Calculated properties

Task: estimate the ωB97M-V/C-PCM//B3LYP-D4 result for hydrolytic cleavage of the germanium–silicon bond of the SiGe model compound GeH₂(SiH₃)-SiH₃ by H2O in an aqueous medium (in water alone, 1 additional explicit solvent water, direct route with no adduct) (remark: this method missed its lab check; the change with temperature is unreliable; ωB97M-V's barriers for Ge and SiGe are far above those from measured etch rates).
Answer: log10(k_Eyring/s⁻¹) per bond at 80 °C in pure water -19.2 and log10(k_Eyring/s⁻¹) per bond at 160 °C in pure water -14.4

Q: What does DFT (PBEsol) give for the band of the bend of NH bonded to N and Ru (the lower in wavenumber of 2 such; one mode per cell) at the reacting site after the step O-Ru(EtCp)* + N2H4 → O-Ru(NHNH2)* + EtCpH (earlier: Ru(EtCp)(dmpd) binds at O-H and loses dmpd as Hdmpd; dmpd = 2,4-dimethylpentadienyl) on α-cristobalite SiO₂(101) with a single-silanol density of 4.9 nm⁻² (1.6 nm² per periodic cell) (remark: such values missed their lab check in r2SCAN+rVV10; the product may have lower forms)?
A: The harmonic wavenumber is 769 cm^-1.

Q: What does optB88-vdW//rev-vdW-DF2 give for the reaction Ti(N(CH3)2)2Cl2* → Ti(CH3NCH2)(N(CH3)2)Cl2* + H* on Si-terminated C54-TiSi2(111) precovered with 13.9 H per nm² (slab cell with a surface area of 1.36 nm²) (remark: the same calculation in rev-vdW-DF2 missed its lab check on clean surfaces' barriers; the surface itself rearranges; may include a further rebuilding of the surface)?
A: The forward activation barrier from the adsorbed reactant is 1.42 eV and the transition-state level on the energy profile, with the gas-phase reactant as zero is 0.55 eV.

Q: What does LAK on r2SCAN geometries give for an O atom (bonded to 2 Ga and 1 Zn; 2.70 Å from the defect) at an O vacancy holding one H (charge +1; as H on metal; the missing O was bonded to 1 In and 2 Zn; nearest metals Zn at 1.9 Å, In at 1.9 Å, Zn at 1.9 Å, Ga at 3.5 Å and Ga at 3.7 Å) in amorphous In-Ga-Zn oxide (In:Ga:Zn = 1:2:1) (remark: such values missed their lab check; a learned potential made the glass; includes a lasting rearrangement of the glass)?
A: The electric quadrupole coupling constant C_Q of the O-17 nucleus is 5.20 MHz.

Q: What does r2SCAN meta-GGA give for InSb (space group F-43m) doped with 9.0×10²⁰ cm⁻³ C occupying 6.25% of the In sublattice (periodic dopant array, charge state q = 0, cell fixed to the undoped r2SCAN+rVV10 lattice, no SOC) (remark: not checked against measurements; its carriers are neither clearly free nor bound; the conduction band edge is ill-defined)?
A: The E(lowest split CBM level, doped) − E_CBM(undoped) is -0.783 eV, the spectral weight carried by the lowest level arising from the conduction-band-edge splitting is 61 %, the doping-induced energy shift of the second level from the bottom of the split CB edge manifold is 1.036 eV and the unfolding weight of the second CBM sublevel in order of increasing energy is 34 %.

Q: What does r2SCAN molecular dynamics give for one impact of a neutral 50 eV Ar atom on clean Si(100) surface with the p(2×2) buckled-dimer reconstruction (30° off-normal incidence, trajectory 0.69 Å from an outermost Si and 1.27 Å from Si 1.4 Å beneath the top, 0 K substrate, depths referenced to the uppermost host atom, positive downward, negative above it) (remark: one trajectory, not a mean)?
A: The ΔE_pot(t = 562.3 fs) is 22.43 eV and the ΔE_pot(t = 688.3 fs) is 20.07 eV.

Task: estimate the HSE06 on r2SCAN geometries result for an O atom (bonded to 2 In and 2 Ga; 2.80 Å from the defect) at an O vacancy (charge +2; the missing O was bonded to 1 In and 2 Ga; nearest metals In at 1.8 Å, Ga at 2.2 Å, Ga at 2.5 Å, In at 3.2 Å and Ga at 3.5 Å) in amorphous multicomponent oxide with In, Ga and Zn cations in a mole ratio of 1:4:1 (remark: such values missed their lab check; a learned potential made the glass; includes a lasting rearrangement of the glass).
Answer: electric quadrupole coupling constant C_Q of the O-17 nucleus 4.69 MHz

Q: What does RPBE + harmonic transition-state theory on rescaled rev-vdW-DF2 geometries and vibrations give for O in-diffusion at the Si-terminated (011) surface of MnP-type RhSi (b < a < c setting, least strongly bound atom of a 5.1 nm⁻² O adlayer (4/cell), the rest staying adsorbed, lowest-energy surface site → lowest-energy site ≤ 2.15 Å deep) (remark: not checked against measurements; metastable, as a structure with a displaced host atom lies lower; the saddle leads to a state with a displaced host atom)?
A: The decimal logarithm of the rate constant k in reciprocal seconds at 200 °C is -6.2, the decimal logarithm of the rate constant k in reciprocal seconds at 300 °C is -2.9 and the decimal logarithm of the rate constant k in reciprocal seconds at 400 °C is -0.5.

Task: estimate the PBEsol on HSE06 geometries result for Y on Hf's site next to a vacancy of O in HfO2 (Pca21) (charge +2, spin 1/2, on the O site with 3 Hf at a mean 2.10 Å, about C1 symmetry, nucleus: Hf with 7 O at 2.08 to 2.23 Å, 2.11 Å from the atom with the most spin) (remark: the electron may be partly the host's own; the isotropic part lacks core polarization).
Answer: isotropic hyperfine coupling constant of ¹⁷⁷Hf -12.8 MHz and dipolar ¹⁷⁷Hf hyperfine coupling constant T (A∥ = a_iso + 2T) -0.27 MHz

Q: What does rev-vdW-DF2 give for Rh(acac)(cod) adsorbed on Rh(111) precovered with 7.6 O per nm² (1.57 nm² cell, acac: acetylacetonate, cod: 1,5-cyclooctadiene) (remark: this method missed its lab check on clean surfaces; the layer rearranges into a higher form than its reference, and a lower one may exist; the layer has a lower arrangement that the search missed; the search may have missed a lower arrangement of the layer)?
A: The E_ad (negative = bound) is -1.67 eV and the change in E_ads with respect to the pristine surface (positive = less strongly bound) is 1.01 eV.

Task: estimate the G0W0@ωB97X-D3(BJ)//ωB97X-D3(BJ) result for gaseous tBuCOOH (name: pivalic acid) (remark: not checked against measurements).
Answer: binding energy of occupied level 12, counted from the highest, with levels of like energy grouped 21.6 eV, binding energy of occupied level 13, counted from the highest, with levels of like energy grouped 22.7 eV, binding energy of occupied level 14, counted from the highest, with levels of like energy grouped 26.1 eV, binding energy of occupied level 15, counted from the highest, with levels of like energy grouped 31.5 eV and binding energy of occupied level 16, counted from the highest, with levels of like energy grouped 34.1 eV

Q: What does ωB97M-V//ωB97X-D3(BJ) give for the gas-phase dissociative ionization e⁻ + Te(NH2)(NEt2) → Te(NH2)⁺ + NEt2 + 2 e⁻ (remark: not checked against measurements; a ground state's spin is unsure)?
A: The thermochemical reaction threshold ΔE(0 K) is 9.93 eV.